{"formula": "TaNbMo3", "sg": "C2/m", "xc": "DFT-r2SCAN", "R at λ = 450 nm [%]": 62, "R at λ = 550 nm [%]": 59, "R at λ = 633 nm [%]": 61, "R at λ = 650 nm [%]": 62}
{"formula": "Ru2TaZr", "sg": "Fm-3m", "xc": "DFT-r2SCAN", "R at λ = 450 nm [%]": 53, "R at λ = 550 nm [%]": 51, "R at λ = 633 nm [%]": 47, "R at λ = 650 nm [%]": 46}
{"formula": "La2MgRh3Si4", "sg": "P-4m2", "xc": "DFT-r2SCAN", "R at λ = 450 nm [%]": 40, "R at λ = 550 nm [%]": 45, "R at λ = 633 nm [%]": 51, "R at λ = 650 nm [%]": 52}
{"formula": "TmIr", "sg": "Pm-3m", "xc": "DFT-r2SCAN", "R at λ = 450 nm [%]": 25, "R at λ = 550 nm [%]": 63, "R at λ = 633 nm [%]": 71, "R at λ = 650 nm [%]": 71}
{"formula": "HfTiN", "sg": "Cmmm", "xc": "DFT-r2SCAN", "R at λ = 450 nm [%]": 46, "R at λ = 550 nm [%]": 46, "R at λ = 633 nm [%]": 47, "R at λ = 650 nm [%]": 47}
{"formula": "La2SbTe", "sg": "P4/mmm", "xc": "r2SCAN+rVV10", "R at λ = 450 nm [%]": 31, "R at λ = 550 nm [%]": 30, "R at λ = 633 nm [%]": 29, "R at λ = 650 nm [%]": 29}
{"formula": "TaH2 (tantalum dihydride)", "sg": "Fm-3m", "xc": "DFT-r2SCAN", "R at λ = 450 nm [%]": 43, "R at λ = 550 nm [%]": 46, "R at λ = 633 nm [%]": 53, "R at λ = 650 nm [%]": 53}
{"formula": "FeRu4V5", "sg": "P4/mmm", "xc": "DFT-r2SCAN", "R at λ = 450 nm [%]": 63, "R at λ = 550 nm [%]": 56, "R at λ = 633 nm [%]": 58, "R at λ = 650 nm [%]": 58}
{"formula": "BIrMgPd2", "sg": "P4/mmm", "xc": "DFT-r2SCAN", "R at λ = 450 nm [%]": 58, "R at λ = 550 nm [%]": 62, "R at λ = 633 nm [%]": 60, "R at λ = 650 nm [%]": 60}
{"formula": "Ga13Mg2", "sg": "R-3m", "xc": "DFT-r2SCAN", "R at λ = 450 nm [%]": 74, "R at λ = 550 nm [%]": 74, "R at λ = 633 nm [%]": 73, "R at λ = 650 nm [%]": 72}
{"formula": "Ga3Ni4Zr", "sg": "R-3m", "xc": "DFT-r2SCAN", "R at λ = 450 nm [%]": 43, "R at λ = 550 nm [%]": 54, "R at λ = 633 nm [%]": 54, "R at λ = 650 nm [%]": 54}
{"formula": "CuPdRhSn", "sg": "F-43m", "xc": "DFT-r2SCAN", "R at λ = 450 nm [%]": 42, "R at λ = 550 nm [%]": 50, "R at λ = 633 nm [%]": 56, "R at λ = 650 nm [%]": 57}
{"formula": "Zr3Ga", "sg": "Pm-3m", "xc": "DFT-r2SCAN", "R at λ = 450 nm [%]": 59, "R at λ = 550 nm [%]": 56, "R at λ = 633 nm [%]": 55, "R at λ = 650 nm [%]": 56}
{"formula": "N5TaY4", "sg": "I4", "xc": "DFT-r2SCAN", "R at λ = 450 nm [%]": 13, "R at λ = 550 nm [%]": 7, "R at λ = 633 nm [%]": 38, "R at λ = 650 nm [%]": 47}
{"formula": "B2Fe5NbTi2", "sg": "P4/mbm", "xc": "DFT-r2SCAN", "R at λ = 450 nm [%]": 57, "R at λ = 550 nm [%]": 60, "R at λ = 633 nm [%]": 60, "R at λ = 650 nm [%]": 60}
{"formula": "dhcp yttrium", "sg": "P63/mmc", "xc": "DFT-r2SCAN", "R at λ = 450 nm [%]": 49, "R at λ = 550 nm [%]": 53, "R at λ = 633 nm [%]": 52, "R at λ = 650 nm [%]": 52}